First-principles data

Compound  Symmetry  System  Method  Remark  Result
Hf4NiN2  Cmcm  (130) surface  RPBE  -  adsorption energy of H by RPBE -1.004 eV
La9In4 intermetallic  I4/m  (231) face  r²SCAN  -  surface energy 0.87 J/m²
MgNi2Sb  Fm-3m  -  r²SCAN+rVV10  -  bulk modulus 133 GPa
YAg intermetallic  Pm-3m  (111) face  r²SCAN  -  work function 3.00 eV
Zr2Al3 intermetallic  Cmmm  (111) face  r²SCAN  -  work function 4.04 eV
inverse perovskite AlSc3C  -  (310) face  GGA-PBEsol  -  surface energy 1.91 J/m²
AgCu2AsS4  I-42m  (001) surface  r²SCAN  may be polar  surface energy 0.57 J/m²
NiGeO2  P2_1/c  -  r²SCAN+U  -  formation energy -1.16 eV per atom
Ba5Rh14B10  Fmmm  (117) surface  r²SCAN  -  surface energy 1.17 J/m²
BaSiTeO6  P312  (11-24) face  r²SCAN  -  surface energy 0.93 J/m²
ordered CdTe0.2S0.8  I-4m2  (100) face  r²SCAN  -  surface energy 0.39 J/m²
silver magnesium vanadium oxide (AgMgVO4)  Pnma  -  HSE  -  computed least direct gap 4.00 eV; density 4.85 g/cm³; energy above competing phases 13 meV/atom